Calculated properties

| Crystal | Symmetry | System | Functional | Remark | Result |
|---|---|---|---|---|---|
| amorphous In-Ga oxide (In:Ga = 1:2) | - | O atom (bonded to 1 In and 2 Ga; 3.78 Å from the defect) at an O vacancy (charge 0; the missing O was bonded to 1 In and 2 Ga; nearest metals Ga at 1.7 Å, In at 1.8 Å, Ga at 2.4 Å, Ga at 3.4 Å and Ga at 3.4 Å) | LAK on r²SCAN geometries | such values missed their lab check; a learned potential made the glass; it may ionize in a larger cell | quadrupole coupling C_Q of ¹⁷O 4.68 MHz |
| bare GaSb(110) | - | etch step *Ga + *SbH2 + HF(g) → *Ga-F + SbH3(g) (HF turning SbH2 into SbH3; once the site has reacted with 2 HF), 1.58 nm² cell | rev-vdW-DF2//r²SCAN+rVV10 | not checked against measurements; other bonds change too; the reference surface relaxed to a lower form | reaction energy (from the separated reactants to the separated products, at the best site found) 0.04 eV |
| β-Si3N4(10-10) with 4.5 NH2/nm² and 4.5 NH/nm² | - | band of the scissor of NH2 bonded to Si (the lower in wavenumber of 2 such; one mode per cell) at the reacting site after the step N-H* + Hf(NMe2)4 → N-Hf(NMe2)3* + HNMe2, 1.3 nm² cell | DFT-PBEsol | such values missed their lab check in r2SCAN+rVV10; the product may have lower forms | harmonic wavenumber 1492 cm-1 |
| amorphous Ta3N5 network | - | reaction Ta-N + HCl → Ta-Cl + H-N of one molecule with one Ta-N bond, at one 2.06 Å bond picked as typical, with the attacked Ta bonded to 5 N, and the leaving N to 4 Ta at angles of 100°, 112° and 134° to the bond | r²SCAN+rVV10 | this method missed its lab check on reaction energies; a learned potential made the glass; other bonds change too; the search is unsure in glasses with a metal; the molecule splits at another bond first; the attacked bond doesn't fully break | reaction energy (from the free gas and the empty glass, negative if favourable) 1.91 eV |
| Ni(111) (clean surface) | - | ordered monolayer of the phosphonic acid C8H19O3P (R-PO(OH)2 → RPO3H* + ½ H2, R = octyl), 3.21 molecules per nm², 1 per cell | BEEF-vdW on rev-vdW-DF2 geometries | this kind of calculation missed its lab check; such changes were mostly too negative | change in work function on coating -1.14 eV |
| GaP (F-43m) with Ge on 1.56% of the P sites (3.9×10²⁰ cm⁻³) | - | periodic array of neutral dopants, at the undoped r2SCAN lattice, no spin-orbit coupling | TASK on r²SCAN geometries | not checked against measurements | spectral weight kept by the unfolded band (at the Fermi surface) 68 %; share of the band on Ge (at the Fermi surface) 11 %; share of the band on the replaced atom before doping (at the Fermi surface) 1.2 % |
| TiN(111), with a full layer of O in the places of the next N | - | recoil ejection of N from the surface, kick along the outward normal to the N atom, which has 6 N-Ti bonds to the surface and lies 2.18 Å below the highest atom, 0.93 nm² cell at 0 K, one trajectory after a recoil of 18.31 eV | r²SCAN molecular dynamics | - | gain in potential energy (at 3.46 fs) 2.34 eV; gain in potential energy (at 7.37 fs) 7.09 eV; gain in potential energy (at 11.29 fs) 9.16 eV; gain in potential energy (at 16.64 fs) 7.95 eV; gain in potential energy (at 22.4 fs) 9.21 eV; gain in potential energy (at 28.17 fs) 12.37 eV |
| Rh(CH2CHCH2)(CO)2 adsorbed on Si-terminated MnP-type RhSi(011) (axes b < a < c) precovered with 7.6 CH3 per nm² | - | 1.58 nm² cell | optB88-vdW//rev-vdW-DF2 | the same calculation in rev-vdW-DF2 missed its lab check on clean surfaces; the layer rearranges into a higher form than its reference, and a lower one may exist; the search may have missed a lower arrangement of the layer | adsorption energy (negative if bound) -0.52 eV; change in adsorption energy from the clean surface (positive if weaker) 2.22 eV |
| wurtzite gallium nitride | - | nearest-neighbor Cd_Ga–Mn_Ga pair, charge -1, spin 2, about Cs symmetry, nucleus: Ga with 4 N at 1.92 to 1.96 Å, 3.2 Å from the atom with the most spin, mean of 2 alike | r²SCAN on HSE06 geometries | the isotropic part lacks core polarization; in a test radical the isotropic part was over 25% off the all-electron value | isotropic ⁶⁹Ga hyperfine coupling a 15.7 MHz; axial ⁶⁹Ga hyperfine coupling b (A∥ = a + 2b) 0.95 MHz |
| Si(110), with one H on each top Si atom | - | C atom (in C5H3F6O2; bonded to 2 C and O) of reacted hexafluoroacetylacetone (enol) (turned into C5H3F6O2 (with H from the slab, on Si)), coverage 0.80 per nm² | HSE06 ΔSCF on r²SCAN+rVV10 geometries | its lab check passed, but had no case like this; other products may be lower; less sure, as electrons probably drifted into a level that the hole pulls down | core-level C 1s binding energy (from the vacuum level of the adsorbate-free surface, calibrated to one measured line) 291.92 eV |
| α-quartz silica | P3221, #154 | nearest-neighbor S_O–Cu_i pair, in its lowest form at each charge | DFT-r2SCAN | not checked against measurements | lowest principal value of the elastic dipole (positive if it expands the crystal) (charge +1, Fermi level at the valence band top) 3.3 eV; middle principal value of the elastic dipole (positive if it expands the crystal) (charge +1, Fermi level at the valence band top) 6.2 eV; highest principal value of the elastic dipole (positive if it expands the crystal) (charge +1, Fermi level at the valence band top) 11.8 eV |
| reconstructed m-HfO2(001), clean until 0.9 O per nm² were replaced by S | - | recoil ejection of Hf from the surface, kick along the outward normal to the Hf atom, which has 5 Hf-O and 1 Hf-S bonds to the surface and lies 0.88 Å below the highest atom, 1.06 nm² cell at 0 K, one trajectory after a recoil of 15.38 eV | r²SCAN molecular dynamics | may be off, as the trajectory didn't conserve energy well | gain in potential energy (at 14.25 fs) 1.50 eV; gain in potential energy (at 26.31 fs) 2.93 eV; gain in potential energy (at 42.06 fs) 4.58 eV; gain in potential energy (at 59.28 fs) 6.23 eV; gain in potential energy (at 74.28 fs) 8.10 eV; gain in potential energy (at 100.18 fs) 10.74 eV |
| bare RuAl(110) | - | C atom (bonded to H, 2 C and Co; one of 5 alike) of intact adsorbed CoCp(CO)2, coverage 1.00 per nm² | r²SCAN ΔSCF on r²SCAN+rVV10 geometries | not checked against measurements | initial-state part of the C 1s shift (relative to C bonded to H, 2 C and Co in gaseous CoCp(CO)2, after adding the adsorbate-free surface's work function) 0.70 eV |
| the gas-phase protolysis Pt(CH3)CpCl2 + HCl → PtCpCl3 + CH4 | - | - | PW6B95-D3(BJ)//ωB97X-D3(BJ) | the same calculation in ωB97M-V missed its lab check on activation energies | activation enthalpy at 298 K (from separated reactants, singlet path) 149.8 kJ/mol |
| amorphous InGaZnO4 surface with OH at an areal density of 6.9 nm⁻² | - | O atom (in ClH2OSi; bonded to H and Si; donating an H bond to O) of the adsorbed product of the step O-SiHCl2* + H2O → O-SiHCl(OH)* + HCl (earlier: SiHCl3 binds at O-H and loses Cl as HCl), coverage 0.86 per nm² | HSE06 ΔSCF on r²SCAN+rVV10 geometries | not checked against measurements; one small patch, and a learned potential made the glass; the surface is metastable, as it has a lower form; the product may have lower forms | core-level O 1s binding-energy shift (relative to O bonded to 2 H in gaseous H2O) -3.22 eV |
| Rh(hfac)(CO)2 adsorbed on Rh(211) precovered with 5.6 CH3 per nm² | - | 1.78 nm² cell, hfac: hexafluoroacetylacetonate | rev-vdW-DF2 | - | longest C-F bond length within the adsorbate 1.36 Å |
| C dangling bond (backed by three Si, a C adatom on the hollow site) with added H near the interface of SiO2 on the polar faces of 4H-SiC (model 3) | - | 0.4 Å into the amorphous SiO2 from interface 1, the Si face, (0001), of 4H-SiC against SiO2 | DFT-HSE06 | one site in one model | net spin moment (charge state 0) 0.00 μB |
| amorphous form of In2O3 | - | O atom (bonded to 4 In; 3.75 Å from the defect) at interstitial H (charge -1; as H on metal; nearest metals In at 1.9 Å, In at 2.0 Å, In at 2.9 Å, In at 3.3 Å and In at 3.4 Å) | DFT-r2SCAN | such values missed their lab check; a learned potential made the glass; the structure isn't a minimum in HSE06; usually not the lowest form at this charge | quadrupole coupling C_Q of ¹⁷O 1.95 MHz; field-gradient asymmetry η 0.71 |
| HfO2 on InGaZnO4 (both amorphous) | - | Hf atom (bonded to 8 O at 2.09 to 2.75 Å; 1.8 Å from the defect's centre; 1.2 Å into the amorphous HfO2 from the interface) at an O vacancy (charge +2; 1.9 Å into the amorphous HfO2 from the interface) in a stack | HSE06 ΔSCF | atoms' shifts narrowly missed their lab check; one small model of the interface; includes a wider rearrangement of the stack; atoms move off their sites; the defect has rebonded away from its first site; the frozen core made Hf's shifts 21% too large in test molecules | core-level Hf 4f binding-energy shift (relative to the same atom without the defect) 0.70 eV |
| antimony in place of an tungsten atom in amorphous Ta40W35Si25 | - | mean over sites | DFT-r2SCAN | not checked against measurements; a learned potential made the glass; some hops end in hardly any well; only 1 site gave a value; sites were chosen for an easy hop of the host's atom | barrier to hop into a neighbouring W vacancy 0.88 eV; activation energy of the vacancy hop relative to W's own (barrier difference less binding) -2.20 eV |
| amorphous In-Ga oxide (In:Ga = 2:1) | - | H atom (of a hydroxyl; nearest O at 0.990 and 2.58 Å; its O has Ga at 2.09 Å (which has 6 O), In at 2.14 Å (4 O), In at 2.26 Å (6 O); H at 1.44 Å) at two interstitial H from a split H2 (charge 0; as one H on metal and a hydroxyl; the metals nearest to either H are In at 1.8 Å, Ga at 2.6 Å, In at 2.7 Å, In at 2.7 Å and In at 2.8 Å) | DFT-r2SCAN | such values missed their lab check, which had only other elements; a learned potential made the glass | quadrupole coupling C_Q of ²H 0.226 MHz; field-gradient asymmetry η 0.01 |
| AlH(CH3)2 adsorbed on Al/Sc-terminated Al3Sc(111) precovered with 4.3 N(CH3)2 per nm² | - | 1.16 nm² cell | r²SCAN+rVV10//rev-vdW-DF2 | the same calculation in rev-vdW-DF2 missed its lab check on clean surfaces | adsorption energy (negative if bound) -1.66 eV |
| Ca/Ti co-substituted wurtzite GaN with cation-site fractions of 8.33% Ca and 8.33% Ti | - | (0001) film at +2% biaxial strain, one quasi-random Ga40Ca4Ti4N48 cell, lowest unconstrained path found for polarization reversal in 48 formula units | DFT-PBEsol | not checked against measurements | switching barrier 77.4 meV per formula unit |
| θ-alumina | - | Sn_i migration, path: the lowest for long-range travel along one line, charge 0 | DFT-r2SCAN | not checked against measurements | migration barrier 0.51 eV |
| beta-gallium oxide | - | nearest-neighbor In_Ga–Mg_Ga pair, charge 0, spin 1/2, on the Ga site with 6 O at a mean 2.00 Å and the Ga site with 6 O at a mean 2.00 Å, about C1 symmetry, nucleus: Mg with 6 O at 1.97 to 2.16 Å, part of the defect, 2.13 Å from the atom with the most spin | DFT-HSE06 | - | quadrupole coupling eQVzz/h of ²⁵Mg 6.86 MHz; field-gradient asymmetry η 0.84; net spin on the atom (in its Voronoi cell) -0.004 electrons; net s spin on the atom (in its PAW sphere) -0.001 electrons; net p spin on the atom (in its PAW sphere) -0.001 electrons |
| cubic yttrium oxide | - | nearest-neighbor Al_Y–Va_O pair, charge +2, C1 symmetry, local vibrational mode: the 3rd highest of 3 | HSE06 at r²SCAN's lattice | its lab check passed, but had no case like this; the structure may be metastable in r2SCAN; may lie within the host's longitudinal optical band | harmonic wavenumber 639 cm-1 |
| B solute at the fcc Cu Σ5 (001) twist boundary | - | interstitial, 3.13 solute atoms per nm² | PBEsol + Landauer transport | the same calculation in r2SCAN missed its lab check on pure metals' clean boundaries; the solute changed the boundary's structure; may not be converged | specific resistance added to the clean boundary's 0.135 fΩ m²; specific resistance 0.295 fΩ m²; mean electron reflection probability 24.7 %; Landauer conductance per area 0.8364 ×10¹⁵ S/m² |
| one adsorbed Nb atom on the bare (10-10) surface of AlN | - | - | DFT-PBEsol | the same calculation in r2SCAN+rVV10 missed its lab check on barriers; assumes that the spin changes freely along the path; functionals disagree on its spin | hopping diffusion barrier in the easiest direction 0.835 eV; hopping diffusion barrier in the second easiest direction 2.890 eV |
| zincblende gallium phosphide | - | Ti_Ga center, charge 0, spin 1/2, about D2 symmetry, nucleus: Ga with 4 P at 2.36 to 2.37 Å, 3.88 Å from the atom with the most spin, mean of 4 alike | DFT-HSE06 | - | net spin on the atom (in its Voronoi cell) -0.001 electrons; net p spin on the atom (in its PAW sphere) -0.001 electrons; net d spin on the atom (in its PAW sphere) -0.001 electrons |
| diamond (carbon) | - | Ni_C center, charge -2, spin 1, about C3v symmetry, nucleus: C with 3 C at 1.48 to 1.50 Å and 1 Ni at 1.78 Å, 1.78 Å from the atom with the most spin, mean of 3 alike | DFT-HSE06 | - | principal ¹³C hyperfine value (smallest in size) 1.84 MHz; principal ¹³C hyperfine value (middle in size) 2.56 MHz; principal ¹³C hyperfine value (largest in size) 32.5 MHz; core-polarization part of the isotropic ¹³C hyperfine coupling -11.0 MHz |
| CHCHNH2 adsorbed on Co/Si-terminated CoSi2(110) | - | - | optB88-vdW//rev-vdW-DF2 | the same calculation in rev-vdW-DF2 missed its lab check | formation energy (against CH4(g), NH3(g) and H2(g)) 1.63 eV |
| Ir(hfac)(CO)2 adsorbed on Ir(111) precovered with 23.0 B per nm² | - | 1.61 nm² cell, hfac: hexafluoroacetylacetonate | rev-vdW-DF2 | the surface itself rearranges; the layer rearranges into a higher form than its reference, and a lower one may exist; the layer has a lower arrangement that the search missed; the search may have missed a lower arrangement of the layer | longest C-C bond length within the adsorbate 1.54 Å; longest C-F bond length within the adsorbate 1.36 Å |